## model 2 of the a-SiO2/a-InGaZnO4 interface with a nearby oxygen vacancy, 0.5 Å into the amorphous SiO2 from interface 2, at a site bonded to 1 Si + 2 Zn
TASK results
remark: one site in one model; includes a wider rearrangement of the stack; not converged with the cell's size; the same calculation in HSE06 missed its lab check
transition level above valence band of amorphous InGaZnO4 (+2/0): 1.59 eV